Computed values

r2SCAN+rVV10 predicts that tetragonal GeMo₂O₆ (space group P4₂/mnm) has a bulk modulus B0 of 262 GPa.

r²SCAN gives cubic VRu₃C (space group Pm3̄m) a bulk modulus B0 of 277 GPa.

r²SCAN gives Pd4Pt16As5Se11 (space group P1) a bulk modulus B0 of 140 GPa.

r2SCAN+rVV10 gives hexagonal NaBaP (space group P6̄2m) a bulk modulus B0 of 37 GPa.

r2SCAN+U predicts that monoclinic Ba₅SrFe₄Ga₂Si₃O₂₁ (space group P2) has a bulk modulus B0 of 88 GPa.

r²SCAN predicts that hexagonal lutetium orthoborate (space group P6̄2c) has a bulk modulus B0 of 112 GPa.

r2SCAN+U gives triclinic MnAlF₆ (space group P1̄) a bulk modulus B0 of 38 GPa.

r²SCAN gives cubic La₈BiSe₇ (space group Fm3̄m) a bulk modulus B0 of 69 GPa.

r²SCAN gives tetragonal ZnGa₂SnP₄ (space group P4̄2m) a bulk modulus B0 of 81 GPa.

r2SCAN+rVV10 gives monoclinic TiWO₄ (space group C2/m) a bulk modulus B0 of 241 GPa.

r2SCAN+U gives monoclinic MgThV₂O₈ (space group P2₁) a bulk modulus B0 of 84 GPa.

r²SCAN predicts that Li6Zn2Ta5Sb5O30 (space group P1) has a bulk modulus B0 of 150 GPa.

r²SCAN predicts that tetragonal MgFeGe (space group P4/nmm) has a bulk modulus B0 of 87 GPa.

r²SCAN gives cubic Mg₄Se₃S (space group P4̄3m) a bulk modulus B0 of 52 GPa.

PBEsol predicts that TiCrTc2 (space group Fm-3m) has a bulk modulus B0 of 262 GPa.

r2SCAN+rVV10 predicts that triclinic BiGa₂Ge₄SbTe₁₂ (space group P1) has a bulk modulus B0 of 27 GPa.